Simulation summary

We ran AMSET without the carriers' screening of phonons (r²SCAN's bands fitted to HSE06's, with spin-orbit coupling) on LiHg2InTe4 [I-4] (temperature: 600, bands: hse06, carriers: holes, doping: 19) and found that its p-type carrier mobility at 600 K computed with AMSET is 18 cm²/(V s), its AMSET hole mobility along the second-best axis at 600 K is 18 cm²/(V s), its ratio of POP to total scattering rate for holes in the pristine crystal at T = 600 K is 96 %, its 1/τ_POP (holes, pure crystal, 600 K) is 167.0 per ps, its hole drift mobility μ computed using AMSET at a carrier density of 10¹⁹ cm⁻³ and 600 K is 17 cm²/(V s) and its hole conductivity σ_p from AMSET (10¹⁹ holes/cm³, 600 K) is 27 S/cm.

When Ag2ZnTiSe4 [I-42m, No. 121] (temperature: 600, bands: hse06, carriers: holes, doping: 19) is calculated with AMSET without the carriers' screening of phonons (r²SCAN's bands fitted to HSE06's, with spin-orbit coupling), the p-type carrier mobility at 600 K computed with AMSET is 6 cm²/(V s), the AMSET hole mobility along the second-best axis at 600 K is 10 cm²/(V s), the ratio of POP to total scattering rate for holes in the pristine crystal at T = 600 K is 94 %, the 1/τ_POP (holes, pure crystal, 600 K) is 208.0 per ps, the hole drift mobility μ computed using AMSET at a carrier density of 10¹⁹ cm⁻³ and 600 K is 6 cm²/(V s) and the hole conductivity σ_p from AMSET (10¹⁹ holes/cm³, 600 K) is 9 S/cm.